Computed values

ScZr2P (Cmcm) was studied in r2SCAN, where its V/N equals 20.2 Å^3/atom.
Ca4Au5Ge3 (Cm) was studied in r2SCAN, where its V/N equals 21.4 Å^3/atom.
Mg2CuAuAs2 (Pm) was studied in r2SCAN, where its V/N equals 18.5 Å^3/atom.
Ca3GeSi2O9 (P-1) was studied in r2SCAN, where its V/N equals 13.6 Å^3/atom.
Mg4RhCu (P4/mmm) was studied in r2SCAN, where its V/N equals 17.1 Å^3/atom.
Within r2SCAN+rVV10, SrPtBi2 (Cmcm) is found to have a V/N of 29.3 Å^3/atom.
CsRbBr2 (P4/mmm) was studied in r2SCAN+rVV10, where its V/N equals 44.0 Å^3/atom.
V5Mo4Al (P4/mmm) was studied in r2SCAN, where its V/N equals 14.4 Å^3/atom.
Within r2SCAN+U+rVV10, PuVCl6 (C2/m) is found to have a V/N of 25.9 Å^3/atom.
Within r2SCAN, Y8SiAs4S3 (R-3m) is found to have a V/N of 23.5 Å^3/atom.
TbCuSnS3 (P21/m) was studied in r2SCAN, where its V/N equals 22.2 Å^3/atom.
Ti3MnNi2Ga3 (P-62m) was studied in r2SCAN, where its V/N equals 13.7 Å^3/atom.